According to rev-vdW-DF2, cyclo[CH(SiH)CHCHCHCH]* → cyclo[CH(Si)CHCHCHCH]* + H* on Ru/Si-terminated CsCl-type RuSi(110) has a Si-H separation at the saddle point for the dissociating bond of 3.31 Å, an imaginary frequency of the transition state (magnitude, rigid slab) of 275 cm⁻¹, a total net Bader charge of the adsorbed species in the TS geometry of -0.17 e and a zero-point energy contribution to the forward activation barrier of -0.10 eV. At the r2SCAN+rVV10 level, a shorted capacitor of wurtzite Al0.75Sc0.25N (0001) between C-ended TaC(111) electrodes (8 cation planes thick, ordered alloy with zigzag chains of the rarer cation, rock-salt TaC strained to fit the film, abrupt single-domain model, at the interface that the polarization points toward) (remark: not checked against measurements) shows an areal density of Sc(film)–Ta(electrode) contacts of 8.4 per nm², a d_min(Sc_film–Ta_electrode) of 3.60 Å and a mean separation of film Sc and electrode Ta atoms in contact across the interface of 3.61 Å. According to r2SCAN + Landauer transport, the Σ13 (111) twist grain boundary in fcc Al (remark: this method missed its lab check) has a Sharvin-corrected specific resistance of 0.297 fΩ m², a mean electron reflection probability of 29.3 % and a G/A (Landauer) of 0.9877 ×10¹⁵ S/m². At the transition-state theory on HSE06-D3(BJ)//r2SCAN+rVV10 with a CCSD(T) cluster correction level, the etch step (*Si)GeCl3 + HCl(g) → *SiH + GeCl4(g) (HCl breaking the last Ge-Si back bond) on H-covered Si(111) with one adatom bound to each topmost Si (1.15 nm² cell) (remark: r2SCAN+rVV10 missed its lab check on barriers) shows a log10 reaction rate (s⁻¹ per free site, from gas, 1 Torr, 25 °C) of -40.1, a log10 reaction rate (s⁻¹ per free site, from gas, 1 Torr, 250 °C) of -21.6, a log10 reaction rate (s⁻¹ per free site, from gas, 1 Torr, 600 °C) of -11.6, a common logarithm of the rate coefficient in s⁻¹ for crossing the barrier from the adsorbed state at 25 °C of -34.4 and a common logarithm of the rate coefficient in s⁻¹ for crossing the barrier from the adsorbed state at 250 °C of -14.6. According to r2SCAN, monoclinic (P21/c) ZrO2 with Si on 6.25% of the cation sites (stress-free, one quasi-random Zr30Si2O64 cell) (remark: not checked against measurements) has a shortest edge length of the pseudo-cubic unit cell of 5.151 Å, an intermediate pseudocubic lattice parameter of 5.188 Å and a maximum pseudocubic lattice parameter of 5.379 Å. According to ωB97M-V//r2SCAN+rVV10, the reaction MoO2Br* + H2 → MoHO2* + HBr on amorphous SiO2 with 4.1 OH per nm², carrying the product of O-H* + MoO2Br2 → O-MoO2Br* + HBr (1.45 nm² cell) (remark: not checked against measurements; one patch of a glass that a learned potential made; the reference surface relaxed to a lower form; the slab has a lower form) has an adsorbed-product state energy with respect to the isolated reactants of 1.11 eV, an overall energy change of reaction from isolated reactants to isolated products of 1.21 eV and an E_des of the gaseous product of 0.10 eV. According to non-spin-polarized r2SCAN+rVV10//rev-vdW-DF2, the reaction NiCl* → Ni* + Cl* on δ-Ni2Si(100) (remark: the same calculation in rev-vdW-DF2 missed its lab check; these minima needn't be the lowest) has a forward activation energy from the local minimum immediately preceding the transition state of 0.345 eV and a reverse barrier height measured from the first local minimum past the saddle point of 0.011 eV. At the PBE0-D3(BJ)//ωB97X-D3(BJ) level, dissociative electron ionisation of isolated AlCl(NiPr2) (products: AlCl, rearranged NiPr2⁺, 2 e⁻) (remark: not checked against measurements) shows a thermochemical onset at 0 K of 7.03 eV. According to PBEsol on HSE06 geometries, the V(Mg)–N(O) center in rock salt MgO (charge -2, spin 1/2, about C4v symmetry, nucleus: Mg with 5 O at 2.07 to 2.11 Å and 1 N at 2.10 Å, 2.1 Å from the atom with the most spin) has a ²⁵Mg nuclear quadrupole coupling constant of 0.24 MHz and a Voronoi spin population of the atom of 0.052 electrons. At the transition-state theory on optB88-vdW//r2SCAN+rVV10 level, the reaction [C4H10N]* + MoCl5 → Cl* + [C4H10N]MoCl4 at a full inhibitor layer of butylamine (bound by BuNH2 → C4H10N* + ½ H2; 5.9 per nm²) on Mo (110), bare (1.54 nm² cell, gas at 10 Pa) (remark: not checked against measurements; each molecule is taken to wait as the bound ion; from a constrained structure, not a true saddle; the top may be a constrained point on the way into the layer; with estimated vibrations) shows a lg(k_rev/s⁻¹), T = 400 °C of -1.1 and a log10 of the reaction probability per impingement at T = 400 °C of -14.4. At the r2SCAN-D4//ωB97X-D3(BJ) level, the gas-phase DEA channel Al(OAc)3 + e⁻ → Al(OAc)2 + OAc⁻ (remark: not checked against measurements) shows a thermochemical onset at 0 K of 2.73 eV. According to r2SCAN+rVV10, the reaction Hf(NMe2)4 → C8H23HfN4* + H* (by C-H scission; Hf(NMe2)4 = tetrakis(dimethylamido)hafnium) on disordered RuO2/Ru(0001) with 3.8 OH nm⁻², a stand-in for ruthenium's native oxide (1.57 nm² cell) (remark: one patch of a glass that a learned potential made) has a dTS(C–H) of the bond cleaved in the reaction of 1.62 Å and a lower limit on the imaginary-mode wavenumber at the TS of 224 cm⁻¹. At the DD-PBE0 level, interstitial O in amorphous In-Ga-Zn oxide (In:Ga:Zn = 1:3:2) (at a site where it rests at charge 0 as a peroxide ion, with O bonded to Ga at 1.87 Å, Zn at 2.07 Å, and O bonded to In at 2.19 Å, In at 2.25 Å, Fermi level at the conduction band minimum, against ½O2) (remark: a learned potential made the glass; not checked against measurements, and a related check on crystals missed; one site in one model) shows a charged-state formation energy (q = 0) of 1.00 eV and a charged-state formation energy (q = -2) of -2.45 eV. According to RPBE on rescaled r2SCAN geometries, a freestanding 1.16 nm thick membrane with (100) surface orientation, made of Ir [Fm-3m] (6 atomic layers) has a N(EF) of 1.06 states/(eV atom). According to HSE06, polar orthorhombic (Pca21) ZrO2 with Fe on 18.8% of the cation sites and compensating vacancies on 4.69% of the O sites (stress-free, one quasi-random Zr26Fe6O61 cell, single domain, axis 1 the long one and 3 along the polarization as counted from fluorite) (remark: not checked against measurements) has a C44 of 67 GPa, a C55 of 35 GPa and a C66 of 77 GPa. According to rev-vdW-DF2, CH3 adlayer on the Si-terminated MoSi2(112) surface (tetragonal phase) (1.24 nm² cell) (remark: the surface itself rearranges; may be far too high, as forms that rebuild the surface were set aside) has a Φ(θ = 11.3 nm⁻²) of 3.84 eV, a mean Bader charge per adsorbate at 11.3 per nm² of -0.67 e, a Φ(θ = 12.1 nm⁻²) of 3.66 eV and a mean Bader charge per adsorbate at 12.1 per nm² of -0.67 e. At the r2SCAN level, NiAs-type NiBi [P63/mmc] (r2SCAN structure) shows a G/A (ballistic) across (0001) of 0.792 ×10¹⁵ S/m², a G/A (ballistic) across (10-10) of 0.859 ×10¹⁵ S/m², a G/A (ballistic) across (11-20) of 0.881 ×10¹⁵ S/m² and a G/A (ballistic) across (10-11) of 0.828 ×10¹⁵ S/m². At the r2SCAN+rVV10 level, the reaction Hf(OtBu)4 → Hf(OtBu)3* + OtBu* (Hf(OtBu)4 = tetrakis(tert-butoxo)hafnium) at a full inhibitor layer of pyridine (bound by pyridine → pyridine*; 2.5 per nm²), less one molecule per cell, on Ru (0001), bare (1.57 nm² cell) (remark: not checked against measurements; from a constrained structure, not a true saddle) shows a transition-state energy relative to the separated reactants of -0.22 eV, a surface reaction barrier starting from the adsorbed state of 0.93 eV and a ΔETS = ETS(with inhibitor) − ETS(without inhibitor), best site on each surface of 2.22 eV. According to HSE06-D3(BJ)//r2SCAN+rVV10, the reaction O-H* + SiMe3Cl → O-SiMe3* + HCl (first ligand exchange) on monoclinic HfO2(-111) ALD starting surface with 2.3 terminal hydroxyls and 2.3 bridging hydroxyls (OH) per nm² (1.31 nm² cell) (remark: not checked against measurements) has an adsorption energy before reaction (negative if bound) of -0.95 eV, a reaction energy after desorption of the gaseous product, relative to the separated reactants of -0.50 eV, a reaction energy from separated reactants to adsorbed products, before desorption of -1.10 eV and a desorption energy of the gas-phase product of 0.60 eV. At the harmonic transition-state theory on RPBE//rev-vdW-DF2 level, the reaction Ti(N(CH3)2)2(Cp)* → Ti(N(CH3)2)(Cp)* + N(CH3)2* on Si-terminated TiSi(210) (axes b < c < a) shows a lg(k_fwd/s⁻¹) at 200 °C of 12.6, a lg(k_fwd/s⁻¹) at 300 °C of 12.8, a lg(k_fwd/s⁻¹) at 400 °C of 13.0 and a base-10 logarithm of the per-site reverse rate constant in s⁻¹ at 300 °C and unit coverages of 8.4. According to HSE06, the F(i)–V(Si) center in 4H-CSi [P6_3mc] (4H polytype, charge -1, spin 1, on the hexagonal site of Si, about Cs symmetry, nucleus: Si with 4 C at 1.81 to 1.90 Å, 1.81 Å from the atom with the most spin, mean of 2 alike) has a Voronoi spin population of the atom of 0.004 electrons, a spin-up minus spin-down s occupation in the atom's PAW sphere of -0.003 electrons, a p-orbital spin population in the atom's PAW sphere of -0.006 electrons and an atomic d spin population ρd (PAW sphere) of 0.009 electrons. According to PBE0-D3(BJ)//ωB97X-D3(BJ), gaseous PtF2 (name: platinum difluoride) (remark: not checked against measurements) has a vertical IE of 11.40 eV, an IP_ad of 11.30 eV, a vertical EA of 2.89 eV, an AEA of 3.07 eV and a negative-ion vertical detachment energy of 3.32 eV. At the r2SCAN+rVV10 level, rock salt GaN with Li on 8.33% of the cation sites and Nb on 8.33% of the cation sites (stress-free, one quasi-random Ga40Li4Nb4N48 cell) shows a mean qB(Ga) of 1.75 e, a mean qB(Nb) of 2.47 e, a mean qB(Li) of 0.89 e and a mean qB(N) of -1.73 e. At the r2SCAN+rVV10 level, Sn(OMe)4 adsorbed on hydroxylated α-Al2O3(0001), with 15.3 bridging OH per nm² (coverage 0.73 per nm², intact) shows a shortest bond from adsorbate Sn to surface O of 2.08 Å, a smallest H-acceptor separation among surface-donated O-H···O hydrogen bonds of 1.75 Å and a largest adsorption-induced change in Sn-O bond length of 0.079 Å.